Calculated properties

r2SCAN+rVV10 gives a full inhibitor layer of (dimethylamino)dimethyl(octyl)silane (bound by SiMe2(nOct)(NMe2) → SiC12H28N* + ½ H2) on bare TiN(100) surface (1.78 nm² supercell, coverage of 1.1 molecules/nm²) (remark: this layer may not form) a Φ of 2.48 eV. r2SCAN+rVV10 predicts that an inhibitor layer of butylphosphonic acid (bound by BuPO3H2 → PC4H10O3* + ½ H2) on bare cubic TaN(100), distorted (1.54 nm² cell, 0.6 molecules per nm²) (remark: its electronic state is in doubt; r2SCAN+rVV10's magnetism here may be an artefact) has a Φ of 2.96 eV. r2SCAN+rVV10 gives an inhibitor layer of butanethiol (bound by BuSH → C4H9S* + ½ H2) on O-precovered W(110) (θ = 0.5 ML, threefold hollows, 2×1 structure) (1.70 nm² supercell, coverage of 0.6 molecules/nm²) a Φ of 4.56 eV. r2SCAN+rVV10 predicts that a full inhibitor layer of butanethiol (bound by BuSH → C4H9S* + ½ H2) on Ru(0001) with 1 ML of H in fcc hollow sites (1.57 nm² supercell, coverage of 4.4 molecules/nm²) (remark: some protons have moved; the full layer is unfavourable at 200 °C and 100 Pa; this layer may not form) has a Φ of 3.00 eV. r2SCAN+rVV10 predicts that a full inhibitor layer of dichlorodimethylsilane (bound by SiMe2Cl2 → SiC2H6Cl* + Cl*) on bare Cu(111) (1.48 nm² cell, 2.0 molecules per nm²) (remark: this layer may not form) has a Φ of 4.41 eV.